Calculated properties

formula; symmetry; case; functional; remark; isotropic hyperfine constant a(²⁹Si) [MHz]; silicon-29 dipolar hyperfine coupling constant (A∥ − A_iso)/2 [MHz]
beta-Si3N4; P63/m; Au on Si's site, charge -2, spin 1/2, about C1 symmetry, nucleus: Si with 4 N at 1.67 to 1.75 Å, 3.14 Å from the atom with the most spin; DD-PBE0 on HSE06 geometries; the isotropic part lacks core polarization; 3.15; -2.14
4H-SiC; -; Tiᵢ, 4H polytype, charge 0, spin 1, about Cs symmetry, nucleus: Si with 4 C at 1.87 to 1.98 Å and 1 Ti at 2.40 Å, 2.4 Å from the atom with the most spin; DD-PBE0 on HSE06 geometries; "the ground state is unsure; the isotropic part lacks core polarization"; 13.3; -0.97